First-principles data

1. w-AlN, substitutional germanium impurity at the aluminum site, charge 0, spin 1/2, about Cs symmetry, nucleus: N with 3 Al at 1.86 to 1.90 Å and 1 Ge at 1.99 Å, 1.99 Å from the atom with the most spin, mean of 2 alike: r2SCAN on HSE06 geometries (remark: this charge is never the stable one; in a test radical the isotropic part was over 25% off the all-electron value) isotropic ¹⁴N hyperfine coupling a 83.0 MHz, axial ¹⁴N hyperfine coupling b (A∥ = a + 2b) 6.82 MHz
2. beta-Si3N4 (P63/m), C on N's site next to C on Si's site, charge +2, spin 1/2, on the N site with 3 Si at a mean 1.73 Å, about Cs symmetry, nucleus: N with 1 C at 1.36 Å and 2 Si at 1.80 to 1.86 Å, 2.4 Å from the atom with the most spin, mean of 2 alike: HSE06 isotropic ¹⁴N hyperfine coupling a 11.3 MHz, axial ¹⁴N hyperfine coupling b (A∥ = a + 2b) 1.25 MHz, quadrupole coupling eQVzz/h of ¹⁴N 2.45 MHz, field-gradient asymmetry η 0.34, net spin on the atom (in its Voronoi cell) 0.023 electrons, net s spin on the atom (in its PAW sphere) 0.004 electrons
3. Si2N2O (Cmc21, no. 36), aluminum–vacancy defect pair (Al_{Si}–V_{N}), charge -1, spin 1/2, about C1 symmetry, nucleus: N with 3 Si at 1.70 to 1.74 Å, 1.74 Å from the atom with the most spin: DD-PBE0 on HSE06 geometries isotropic ¹⁴N hyperfine coupling a 26.8 MHz, axial ¹⁴N hyperfine coupling b (A∥ = a + 2b) 2.21 MHz, quadrupole coupling eQVzz/h of ¹⁴N -2.17 MHz, net spin on the atom (in its Voronoi cell) 0.049 electrons
4. hexagonal GaN, substitutional manganese impurity at the gallium site, charge -1, spin 5/2, about C3v symmetry, nucleus: N with 3 Ga at 1.90 to 1.91 Å and 1 Mn at 2.08 Å, 2.08 Å from the atom with the most spin: DD-PBE0 on HSE06 geometries isotropic ¹⁴N hyperfine coupling a 1.26 MHz, axial ¹⁴N hyperfine coupling b (A∥ = a + 2b) 0.32 MHz, quadrupole coupling eQVzz/h of ¹⁴N -1.50 MHz, net spin on the atom (in its Voronoi cell) 0.069 electrons